DFT results

With DFT (PBEsol), we obtain for MnTe (No. 36) (+2.4% uniaxial strain along [100]) a longest distance from Te to its first shell of neighbours of 2.672 Å.
Calculations on Ge2STe (No. 8) (-0.5% biaxial strain in the (001) plane) with DFT (PBEsol) yield a longest distance from Te to its first shell of neighbours of 3.099 Å and a strain normal to the (001) plane of 0.389 %.
With DFT (PBEsol), we obtain for Ba2Sr2Ti2Te7Se (P1) (at 2 GPa) a longest distance from Te to its first shell of neighbours of 2.574 Å and a change in volume of -6.424 %.
Calculations on Zn4S2SeTe (No. 6) (-0.8% uniaxial strain along [100]) with r2SCAN meta-GGA yield a longest distance from Te to its first shell of neighbours of 2.605 Å and a mean transverse strain of 0.192 %.
With r²SCAN+rVV10, we obtain for PdTeO3 (No. 11) (-1% biaxial strain in the (001) plane) a longest distance from Te to its first shell of neighbours of 1.962 Å and a strain normal to the (001) plane of 0.823 %.